Computed values

compound, symmetry, case, functional, result
Al₃Ga₃N₄Sb₂, P3m1, at 2 GPa, DFT-LDA, volume per atom 15 Å³ per atom
GaInO₃, Cm, -1.5% biaxial strain in the (100) plane, DFT (PBE), unit-cell edge length a 12.81 angstrom; b-axis length 3.178 angstrom; unit-cell parameter c 6.350 angstrom; ρ 6.186 g/cm³; average nearest-neighbor distance 1.971 angstrom; shortest bond length from Ga to its first coordination sphere 1.898 angstrom